{"compound": "ScCu5Ga7", "space_group": "C2", "system": "neutral C_i defect, relative to the pure elements, supercell of 26 atoms", "method": "PET-OMat-S (machine-learned potential)", "defect formation energy [eV]": 2.71}
{"compound": "In3Al3P4Sb2", "space_group": "P1", "system": "neutral V_P defect (site 3 of 4), relative to the pure elements, supercell of 48 atoms", "method": "HSE06", "remark": "doubtful: it includes the strain energy of another functional's geometry", "defect formation energy [eV]": 3.54}
{"compound": "ordered Ta0.25Nb0.75Mo", "space_group": "Pmmm", "system": "neutral Mo_Nb defect (site 1 of 2), relative to the pure elements, supercell of 32 atoms", "method": "HSE06", "remark": "doubtful: it includes the strain energy of another functional's geometry", "defect formation energy [eV]": 0.06}
{"compound": "Ge2Bi2S2Te3", "space_group": "R3m", "system": "neutral V_Te defect (next to 6 Bi), relative to the pure elements, supercell of 36 atoms", "method": "r2SCAN", "remark": "doubtful: it includes the strain energy of another functional's geometry", "defect formation energy [eV]": 1.63}
{"compound": "K2SrSnBr6", "space_group": "R3", "system": "neutral V_Br defect (site 1 of 2), relative to the pure elements, supercell of 30 atoms", "method": "PBEsol", "defect formation energy [eV]": 3.34}
{"compound": "YRuIrSi2", "space_group": "I-4m2", "system": "neutral V_Y defect, relative to the pure elements, supercell of 25 atoms", "method": "r2SCAN+D3(BJ)", "defect formation energy [eV]": 5.33}
{"compound": "SrPd4Al8", "space_group": "C2/m", "system": "neutral Pd_Al defect (10-fold site), relative to the pure elements, supercell of 26 atoms", "method": "PBEsol", "defect formation energy [eV]": -0.25}
{"compound": "Na2PdO3", "space_group": "C2/m", "system": "neutral Li_i defect, relative to the pure elements, supercell of 36 atoms", "method": "HSE06", "remark": "doubtful: it includes the strain energy of another functional's geometry", "defect formation energy [eV]": -0.60}
{"compound": "Pb4F7I", "space_group": "Cmcm", "system": "neutral Pb vacancy (11-fold site), 24-atom cell, from the pure elements", "method": "r2SCAN+rVV10", "remark": "doubtful: the cell's symmetry or starting geometry may have kept it from a lower structure", "defect formation energy [eV]": 6.00}
{"compound": "Zr4GaSi", "space_group": "I422", "system": "neutral V_Si defect, relative to the pure elements, supercell of 24 atoms", "method": "PET-OMAD-S (machine-learned potential)", "defect formation energy [eV]": 3.57}
{"compound": "In2Al6As3Sb5", "space_group": "R3m", "system": "neutral Al vacancy (site 4 of 6), 48-atom cell, from the pure elements", "method": "r2SCAN", "remark": "doubtful: it includes the strain energy of another functional's geometry", "defect formation energy [eV]": 3.96}
{"compound": "ScRhZn4", "space_group": "F-43m", "system": "neutral B_i defect, relative to the pure elements, supercell of 24 atoms", "method": "rev-vdW-DF2", "remark": "doubtful: it includes the strain energy of another functional's geometry", "defect formation energy [eV]": 2.75}
{"compound": "PbSn3Se4", "space_group": "Cmmm", "system": "neutral O_i defect, relative to the pure elements, supercell of 32 atoms", "method": "PBEsol", "defect formation energy [eV]": -0.69}
{"compound": "SrFeRhAs2", "space_group": "I-4m2", "system": "neutral Rh_Fe defect, relative to the pure elements, supercell of 25 atoms", "method": "PET-OMat-S (machine-learned potential)", "defect formation energy [eV]": -0.87}
{"compound": "In7GaTe3Se5", "space_group": "P3m1", "system": "neutral In vacancy (site 1 of 7), 48-atom cell, from the pure elements", "method": "LDA", "remark": "doubtful: it includes the strain energy of another functional's geometry", "defect formation energy [eV]": 3.00}
{"compound": "Ni9Al2Ge", "space_group": "P4/mmm", "system": "neutral V_Ni defect (site 1 of 4), relative to the pure elements, supercell of 48 atoms", "method": "PET-OMat-S (machine-learned potential)", "defect formation energy [eV]": 1.08}
{"compound": "Ga4P3Sb", "space_group": "I-42m", "system": "neutral P vacancy (site 1 of 2), 32-atom cell, from the pure elements", "method": "r2SCAN", "defect formation energy [eV]": 3.48}
{"compound": "monoclinic Lu2O3", "system": "neutral Li_i defect, Lu-rich limit, 30-atom supercell", "method": "r2SCAN", "defect formation energy [eV]": 2.28}
{"compound": "Mg8YAg4", "space_group": "C2/m", "system": "neutral Mg_Ag defect, relative to the pure elements, supercell of 26 atoms", "method": "HSE06", "remark": "doubtful: it includes the strain energy of another functional's geometry", "defect formation energy [eV]": 0.46}
{"compound": "Pb4Sn3S7", "space_group": "Cm", "system": "neutral Sn_Pb defect (site 3 of 4), relative to the pure elements, supercell of 42 atoms", "method": "LDA", "remark": "doubtful: it includes the strain energy of another functional's geometry", "defect formation energy [eV]": 0.29}
{"compound": "Ba3Ru2ZnO9", "space_group": "P-3m1", "system": "neutral V_Ru defect, relative to the pure elements, supercell of 30 atoms", "method": "WC", "remark": "doubtful: it includes the strain energy of another functional's geometry", "defect formation energy [eV]": 6.28}
{"compound": "Ca2YAu3", "space_group": "Cmmm", "system": "neutral Y_Ca defect, relative to the pure elements, supercell of 24 atoms", "method": "PET-MAD-S 1.6 (machine-learned potential)", "defect formation energy [eV]": -0.24}
{"compound": "In5AlAs6", "space_group": "P31m", "system": "neutral V_In defect (site 1 of 2), relative to the pure elements, supercell of 36 atoms", "method": "PET-OMat-S (machine-learned potential)", "defect formation energy [eV]": 3.11}
{"compound": "Mg2Au", "space_group": "Pnma", "system": "neutral Mg_i defect, Mg-rich limit, 24-atom supercell", "method": "PBEsol+D3(BJ)", "remark": "doubtful: it includes the strain energy of another functional's geometry", "defect formation energy [eV]": 0.96}